Relaxed structures from a DFT study of Ni on Ga's site at the Ga core of the 30° Shockley partial in GaP (F-43m)

They can include metastable forms and reference structures, such as a clean host or a free molecule. Learned potentials proposed many of the starting structures, and made any amorphous part.

The defect in the dipole's cell (Ga287NiP288, charge +1, net moment 2 μB), relaxed in r2SCAN:
576
Lattice="20.6184 -18.908 0.9328 19.5518 18.908 -0.8187 0 0 15.4207" pbc="T T T"
P 12.014 9.042 -0.339
Ga 27.622 9.822 -0.277
P 16.533 5.895 -0.171
Ga 25.438 6.676 -0.183
P 18.738 9.034 -0.157
P 25.41 9.031 -0.196
Ga 14.256 9.827 -0.228
P 14.279 12.197 -0.212
P 21.07 2.741 -0.055
Ga 16.599 3.539 -0.104
Ga 23.284 3.529 -0.074
P 23.223 5.887 -0.135
Ga 18.764 6.674 -0.138
Ga 20.965 9.815 -0.149
P 20.966 12.175 -0.122
Ga 16.523 12.974 -0.137
Ga 23.187 12.958 -0.146
P 16.581 15.338 -0.065
P 23.208 15.318 -0.079
Ga 18.825 16.135 -0.033
P 12.473 -0.443 0.144
Ga 14.629 0.395 0.059
Ga 21.189 0.384 0.057
Ga 12.494 -2.809 0.279
Ga 25.819 -2.755 0.251
P 28.165 -6.678 0.399
P 30.421 -3.46 0.412
Ga 10.315 -6.06 0.45
Ga 30.403 -5.848 0.493
P 10.346 -3.745 0.456
P 8.07 -6.744 0.569
Ga 5.861 -2.793 0.685
Ga 32.684 -2.7 0.809
P 5.902 -0.415 0.818
Ga 3.754 0.422 0.918
P 39.61 -0.402 1.034
Ga 37.399 0.403 1.078
P 4.057 2.77 1.15
P 32.839 -0.345 1.177
Ga 6.328 3.539 1.218
P 6.384 5.902 1.32
Ga 33.157 3.61 1.432
P 33.199 5.957 1.473
Ga 8.638 6.657 1.503
P 9.211 -0.604 1.616
P 10.986 2.695 1.627
P 30.945 2.894 1.618
Ga 28.752 6.736 1.623
P 28.742 9.079 1.636
Ga 10.893 9.852 1.564
Ga 13.214 3.528 1.737
P 13.162 5.89 1.662
P 26.556 5.905 1.738
Ga 15.4 6.677 1.74
P 15.384 9.04 1.712
Ga 24.299 9.812 1.741
P 17.726 2.747 1.849
Ga 26.608 3.545 1.8
P 19.885 5.888 1.799
Ga 22.108 6.671 1.792
P 22.078 9.03 1.776
Ga 17.62 9.821 1.767
P 17.633 12.184 1.792
P 24.293 12.169 1.765
Ga 19.865 12.969 1.814
P 28.87 -0.396 1.932
P 24.403 2.747 1.86
Ga 19.949 3.53 1.862
P 19.913 15.332 1.887
Ga 22.141 16.129 1.876
P 15.656 -0.399 2.039
P 22.317 -0.406 1.996
Ga 11.304 0.371 1.997
Ga 17.869 0.392 2.001
Ga 24.521 0.39 1.975
P 18.005 -16.141 2.105
Ga 20.231 -15.344 2.078
P 20.233 -3.545 2.115
Ga 15.78 -2.758 2.137
Ga 22.456 -2.763 2.123
P 20.294 -12.984 2.159
Ga 15.863 -12.177 2.217
Ga 22.527 -12.199 2.173
P 15.867 -9.823 2.243
P 22.548 -9.837 2.204
Ga 24.784 -9.057 2.25
Ga 18.089 -9.042 2.203
P 18.067 -6.684 2.189
P 24.776 -6.694 2.227
Ga 20.29 -5.903 2.177
P 13.574 -3.56 2.224
P 26.97 -3.543 2.215
Ga 30.923 0.632 2.231
Ga 13.613 -5.919 2.264
Ga 27.011 -5.905 2.299
Ga 9.189 -2.891 2.307
Ga 29.198 -2.717 2.261
P 29.278 -9.87 2.397
Ga 11.417 -9.069 2.372
P 11.404 -6.722 2.399
P 31.531 -6.673 2.45
Ga 6.956 -5.964 2.51
Ga 33.782 -5.913 2.641
P 6.973 -3.612 2.56
Ga 7.208 0.388 2.628
P 33.836 -3.547 2.712
Ga 36.101 -2.777 2.807
P 2.723 -0.409 2.848
Ga 0.525 0.404 2.892
P 36.326 -0.416 2.999
Ga 34.138 0.375 3.071
P 7.497 2.706 3.134
P 34.249 2.76 3.31
Ga 32.097 6.73 3.42
Ga 9.778 3.441 3.48
P 9.773 5.831 3.462
P 29.859 6.023 3.547
P 12.014 9.038 3.516
Ga 29.883 3.702 3.558
Ga 12.012 6.658 3.565
Ga 14.257 9.821 3.629
Ga 27.63 9.837 3.582
P 14.279 12.19 3.646
P 14.351 2.741 3.708
P 27.729 2.76 3.72
P 16.527 5.89 3.685
P 23.229 5.892 3.721
Ga 18.76 6.673 3.718
Ga 25.443 6.685 3.669
P 18.738 9.034 3.698
P 25.415 9.041 3.66
Ga 20.967 9.819 3.706
P 20.976 12.182 3.733
Ga 16.52 12.967 3.723
Ga 23.202 12.969 3.709
P 21.077 2.744 3.801
Ga 16.589 3.529 3.756
Ga 23.289 3.533 3.781
P 16.576 15.33 3.801
P 23.251 15.334 3.775
Ga 18.815 16.128 3.829
P 19.009 -0.401 3.926
P 25.611 -0.407 3.936
Ga 14.478 0.391 3.937
Ga 21.215 0.388 3.916
Ga 27.802 0.38 3.875
P 21.331 -16.138 3.999
Ga 16.905 -15.341 4.05
Ga 23.571 -15.342 4.016
Ga 19.117 -2.758 4.035
P 12.233 -0.418 4.041
P 16.963 -12.979 4.126
P 23.64 -12.982 4.103
Ga 19.186 -12.192 4.095
P 19.2 -9.831 4.127
Ga 21.428 -9.049 4.128
P 21.411 -6.688 4.113
Ga 16.955 -5.904 4.119
Ga 23.642 -5.911 4.14
P 23.588 -3.551 4.072
P 16.904 -3.547 4.062
Ga 12.441 -2.771 4.139
Ga 25.815 -2.76 4.108
Ga 25.883 -12.203 4.17
P 25.915 -9.836 4.191
Ga 14.761 -9.046 4.182
P 14.74 -6.693 4.176
P 28.171 -6.673 4.25
P 12.547 -9.839 4.266
Ga 28.159 -9.053 4.298
Ga 10.26 -5.899 4.315
Ga 30.41 -5.842 4.34
P 10.221 -3.509 4.327
P 30.439 -3.45 4.251
P 8.061 -6.719 4.428
Ga 5.932 -2.794 4.535
Ga 32.731 -2.742 4.645
P 6.177 -0.425 4.63
Ga 3.929 0.395 4.744
Ga 31.012 0.628 4.726
P 39.585 -0.41 4.911
P 33.065 -0.413 5.019
Ga 37.396 0.404 4.961
P 4.086 2.757 4.996
Ga 6.345 3.528 5.059
P 6.392 5.895 5.164
Ga 33.193 3.623 5.258
P 33.213 5.966 5.326
P 30.999 2.873 5.431
Ga 8.642 6.656 5.351
Ga 10.893 9.852 5.417
P 10.942 2.67 5.507
P 13.149 5.873 5.522
Ga 28.752 6.742 5.494
P 28.743 9.083 5.5
Ga 13.193 3.504 5.602
Ga 26.607 3.548 5.63
P 26.557 5.907 5.593
Ga 15.392 6.667 5.597
Ga 22.108 6.671 5.646
P 15.38 9.032 5.569
P 22.077 9.029 5.631
Ga 17.618 9.816 5.622
Ga 24.297 9.809 5.597
P 17.635 12.179 5.649
P 24.287 12.164 5.626
P 17.73 2.748 5.701
P 24.405 2.747 5.717
Ga 19.952 3.531 5.715
P 19.885 5.889 5.653
Ga 19.867 12.968 5.668
P 19.919 15.331 5.739
Ga 22.147 16.134 5.719
P 15.675 -0.404 5.838
P 29.084 -0.339 5.778
Ga 17.88 0.393 5.826
Ga 20.229 -15.339 5.936
P 22.32 -0.404 5.87
Ga 24.524 0.39 5.852
P 18.003 -16.138 5.96
P 20.294 -12.978 6.015
Ga 22.525 -12.189 6.029
P 18.069 -6.681 6.05
Ga 20.292 -5.901 6.036
P 13.577 -3.565 6.046
P 20.236 -3.543 5.978
Ga 15.782 -2.761 5.977
Ga 22.459 -2.762 5.983
Ga 11.175 0.363 6.046
Ga 15.875 -12.171 6.069
P 15.872 -9.818 6.102
P 22.551 -9.828 6.059
Ga 18.093 -9.039 6.06
Ga 24.789 -9.048 6.106
P 24.786 -6.683 6.082
Ga 13.618 -5.922 6.103
P 26.998 -3.523 6.063
Ga 29.232 -2.686 6.099
P 29.28 -9.87 6.249
Ga 11.419 -9.073 6.192
P 11.408 -6.727 6.19
Ga 27.025 -5.892 6.15
P 31.53 -6.673 6.303
Ga 6.95 -5.975 6.382
Ga 9.156 -2.889 6.376
Ga 33.784 -5.927 6.502
P 6.948 -3.627 6.455
P 33.838 -3.562 6.577
P 2.754 -0.402 6.647
Ga 36.099 -2.776 6.673
Ga 0.55 0.405 6.716
Ga 7.078 0.406 6.682
P 36.31 -0.411 6.888
Ga 34.134 0.435 6.936
P 7.459 2.735 7.011
P 9.153 -0.597 7.061
P 34.258 2.79 7.163
Ga 9.755 3.461 7.349
P 9.764 5.844 7.32
Ga 32.098 6.741 7.269
Ga 29.889 3.62 7.366
P 29.881 5.965 7.394
Ga 12.008 6.662 7.421
P 12.013 9.042 7.371
Ga 27.623 9.821 7.445
P 16.532 5.897 7.54
Ga 25.438 6.676 7.525
P 25.41 9.03 7.516
Ga 14.258 9.819 7.487
P 14.282 12.188 7.506
P 14.373 2.741 7.561
P 27.721 2.779 7.57
Ga 16.598 3.54 7.607
Ga 23.286 3.531 7.635
P 23.224 5.888 7.577
Ga 18.763 6.675 7.573
P 18.737 9.034 7.555
Ga 20.964 9.816 7.562
P 20.966 12.176 7.59
Ga 16.525 12.968 7.579
Ga 23.187 12.959 7.566
P 23.208 15.318 7.634
Ga 27.903 0.431 7.675
P 21.072 2.742 7.657
P 16.586 15.333 7.658
Ga 18.83 16.132 7.685
P 21.337 -16.138 7.849
P 18.977 -0.398 7.787
P 25.7 -0.396 7.776
Ga 14.627 0.396 7.769
Ga 21.194 0.386 7.778
Ga 16.925 -15.333 7.91
Ga 23.579 -15.344 7.862
P 16.889 -3.54 7.919
P 23.607 -3.541 7.927
Ga 19.106 -2.755 7.891
P 12.471 -0.443 7.854
P 16.969 -12.974 7.982
P 23.643 -12.983 7.951
Ga 19.192 -12.188 7.953
Ga 25.888 -12.213 8.019
P 19.206 -9.827 7.983
P 25.916 -9.842 8.044
Ga 14.752 -9.041 8.038
Ga 21.434 -9.044 7.985
P 14.726 -6.685 8.033
P 21.421 -6.683 7.968
Ga 16.946 -5.899 7.975
Ga 23.653 -5.903 7.994
Ga 12.493 -2.809 7.99
Ga 25.84 -2.755 7.959
P 12.529 -9.816 8.121
P 28.167 -6.677 8.105
P 30.423 -3.465 8.106
Ga 28.158 -9.058 8.152
Ga 10.315 -6.06 8.162
Ga 30.407 -5.858 8.197
P 10.345 -3.745 8.167
P 8.07 -6.745 8.285
Ga 5.861 -2.792 8.397
Ga 32.697 -2.774 8.493
P 5.902 -0.415 8.532
Ga 3.753 0.423 8.635
P 32.966 -0.407 8.816
P 39.628 -0.406 8.766
Ga 37.427 0.403 8.82
P 4.056 2.771 8.862
Ga 6.327 3.539 8.929
P 6.383 5.902 9.031
Ga 33.218 3.629 9.123
P 33.21 5.968 9.177
Ga 8.638 6.656 9.214
P 9.211 -0.603 9.326
Ga 30.988 0.633 9.28
P 10.985 2.695 9.338
P 30.992 2.916 9.322
Ga 28.767 6.71 9.345
Ga 10.891 9.851 9.275
Ga 13.213 3.528 9.448
P 13.16 5.89 9.373
P 26.56 5.906 9.447
P 15.383 9.04 9.428
P 28.749 9.059 9.353
Ga 26.606 3.551 9.501
P 19.883 5.889 9.509
Ga 15.399 6.676 9.453
Ga 22.106 6.672 9.502
P 22.077 9.03 9.486
Ga 17.619 9.82 9.48
Ga 24.298 9.812 9.451
P 17.633 12.183 9.508
P 24.293 12.169 9.476
Ga 19.865 12.968 9.528
P 17.724 2.747 9.558
P 24.409 2.745 9.568
Ga 19.947 3.531 9.571
P 19.914 15.33 9.605
Ga 22.142 16.129 9.59
P 15.653 -0.4 9.749
P 22.349 -0.401 9.708
P 28.987 -0.387 9.699
Ga 11.303 0.372 9.707
Ga 17.864 0.392 9.711
Ga 24.567 0.39 9.693
P 18.01 -16.138 9.822
Ga 20.238 -15.341 9.793
P 20.241 -3.54 9.826
Ga 15.779 -2.758 9.847
Ga 22.466 -2.758 9.834
P 20.297 -12.98 9.871
Ga 15.877 -12.171 9.924
Ga 22.53 -12.195 9.884
P 22.553 -9.832 9.915
Ga 18.094 -9.038 9.912
P 18.071 -6.681 9.899
P 24.785 -6.686 9.938
Ga 20.296 -5.899 9.887
P 13.573 -3.562 9.934
P 26.994 -3.53 9.927
P 15.872 -9.819 9.952
Ga 24.789 -9.052 9.96
Ga 13.613 -5.921 9.974
Ga 27.023 -5.899 10.009
Ga 9.188 -2.891 10.018
Ga 29.242 -2.746 9.989
P 29.277 -9.87 10.108
Ga 11.419 -9.074 10.082
P 11.404 -6.726 10.109
P 31.527 -6.673 10.163
Ga 6.956 -5.963 10.223
P 6.973 -3.611 10.271
Ga 7.21 0.389 10.339
Ga 33.778 -5.921 10.356
P 33.824 -3.551 10.432
Ga 36.087 -2.776 10.52
P 2.724 -0.409 10.567
Ga 0.527 0.404 10.62
P 36.27 -0.406 10.715
Ga 34.086 0.435 10.807
P 7.498 2.707 10.844
P 34.245 2.795 11.037
Ga 32.1 6.718 11.134
Ga 9.778 3.441 11.191
P 9.773 5.832 11.173
P 12.013 9.04 11.228
Ga 29.879 3.61 11.318
P 29.88 5.953 11.261
Ga 12.012 6.659 11.276
Ga 14.254 9.826 11.343
Ga 27.632 9.832 11.29
P 14.351 2.741 11.418
P 27.708 2.772 11.434
P 16.527 5.889 11.396
P 23.228 5.891 11.428
Ga 18.76 6.672 11.429
Ga 25.442 6.684 11.38
P 18.738 9.033 11.409
P 25.416 9.04 11.368
Ga 20.967 9.818 11.417
P 14.273 12.197 11.364
P 20.977 12.18 11.444
Ga 16.516 12.973 11.435
Ga 23.202 12.968 11.419
P 21.076 2.744 11.507
Ga 16.588 3.529 11.466
Ga 23.288 3.534 11.487
P 16.565 15.337 11.515
P 23.254 15.333 11.486
Ga 18.807 16.13 11.541
P 19.009 -0.402 11.629
P 25.687 -0.397 11.646
Ga 14.476 0.391 11.647
Ga 21.215 0.387 11.616
Ga 27.893 0.43 11.647
P 21.331 -16.138 11.715
Ga 23.571 -15.341 11.729
Ga 19.117 -2.759 11.743
Ga 16.916 -15.334 11.768
P 16.964 -12.974 11.839
P 23.639 -12.981 11.815
Ga 19.189 -12.188 11.807
P 19.202 -9.827 11.838
Ga 21.431 -9.045 11.839
P 21.417 -6.683 11.823
Ga 16.954 -5.906 11.828
P 16.903 -3.548 11.771
P 23.602 -3.542 11.782
Ga 12.44 -2.772 11.849
Ga 25.834 -2.754 11.824
P 12.231 -0.419 11.751
Ga 25.882 -12.204 11.881
P 25.913 -9.836 11.902
Ga 14.759 -9.052 11.893
P 14.738 -6.698 11.886
Ga 23.65 -5.904 11.851
P 12.544 -9.849 11.975
Ga 28.157 -9.055 12.01
P 28.166 -6.676 11.964
Ga 10.26 -5.902 12.025
P 10.221 -3.511 12.037
P 30.425 -3.465 11.988
P 8.062 -6.723 12.137
Ga 30.404 -5.854 12.061
Ga 5.934 -2.792 12.246
P 6.182 -0.425 12.342
Ga 32.698 -2.72 12.351
Ga 3.935 0.395 12.456
P 32.848 -0.354 12.637
P 39.551 -0.406 12.624
Ga 37.348 0.404 12.683
P 4.088 2.758 12.707
Ga 6.346 3.528 12.769
P 6.393 5.895 12.875
Ga 33.156 3.618 13.002
P 33.2 5.962 13.046
Ga 8.643 6.657 13.062
Ga 10.893 9.853 13.13
P 10.944 2.671 13.218
P 30.981 2.782 13.185
P 13.15 5.874 13.233
Ga 28.76 6.722 13.199
P 28.745 9.067 13.201
Ga 13.194 3.505 13.313
P 26.555 5.909 13.301
Ga 15.392 6.668 13.307
P 15.38 9.034 13.28
P 22.077 9.027 13.341
Ga 17.618 9.817 13.332
Ga 24.297 9.807 13.306
P 24.288 12.163 13.336
P 17.73 2.746 13.41
P 24.396 2.745 13.422
Ga 19.952 3.53 13.423
Ga 26.594 3.553 13.365
P 19.885 5.888 13.362
Ga 22.108 6.67 13.356
P 17.634 12.181 13.357
Ga 19.866 12.968 13.377
P 19.918 15.331 13.446
Ga 22.146 16.134 13.428
P 15.674 -0.405 13.546
Ga 17.879 0.391 13.531
Ga 24.52 0.386 13.541
P 22.315 -0.406 13.563
P 29.085 -0.318 13.56
Ni 31.096 0.605 13.557
P 17.994 -16.139 13.68
Ga 20.224 -15.34 13.65
P 20.291 -12.979 13.728
Ga 22.523 -12.19 13.741
Ga 20.291 -5.903 13.745
P 20.234 -3.545 13.685
Ga 15.781 -2.763 13.686
Ga 22.457 -2.763 13.689
Ga 15.868 -12.178 13.785
P 15.867 -9.823 13.814
P 22.55 -9.828 13.77
Ga 18.09 -9.042 13.771
Ga 24.788 -9.048 13.818
P 18.066 -6.684 13.76
P 24.786 -6.682 13.794
Ga 13.617 -5.925 13.813
P 13.576 -3.567 13.755
P 26.996 -3.519 13.784
Ga 29.232 -2.676 13.846
Ga 11.177 0.363 13.757
Ga 11.418 -9.079 13.903
P 11.407 -6.731 13.899
Ga 27.025 -5.891 13.867
P 29.279 -9.87 13.961
P 31.526 -6.673 14.02
Ga 6.95 -5.974 14.089
Ga 9.157 -2.889 14.086
Ga 33.771 -5.899 14.213
P 6.949 -3.627 14.164
P 33.808 -3.525 14.295
Ga 36.071 -2.762 14.38
P 2.75 -0.401 14.352
Ga 0.544 0.404 14.418
Ga 7.082 0.407 14.393
P 36.197 -0.392 14.586
Ga 33.972 0.438 14.658
P 7.461 2.735 14.721
P 9.156 -0.597 14.772
P 34.232 2.791 14.893
P 9.765 5.844 15.031
Ga 32.085 6.738 14.992
Ga 9.756 3.462 15.06
Ga 29.88 3.611 15.105
P 29.869 5.963 15.107
Ga 12.009 6.663 15.132
P 14.374 2.74 15.271
P 27.702 2.771 15.284
Ga 27.825 0.41 15.399
P 18.973 -0.4 15.491
P 25.631 -0.402 15.479
P 21.337 -16.14 15.558
Ga 16.9 -15.338 15.626
Ga 23.578 -15.345 15.571
P 16.887 -3.542 15.628
P 23.592 -3.549 15.636
Ga 19.104 -2.757 15.599
P 16.96 -12.978 15.697
P 23.642 -12.984 15.661
Ga 19.184 -12.192 15.664
Ga 25.887 -12.213 15.729
P 19.201 -9.832 15.693
Ga 14.748 -9.044 15.75
Ga 21.429 -9.048 15.695
P 14.724 -6.687 15.744
P 21.414 -6.689 15.678
Ga 16.944 -5.901 15.685
Ga 23.645 -5.908 15.705
P 12.526 -9.818 15.834
P 25.915 -9.843 15.755
Ga 28.157 -9.058 15.863
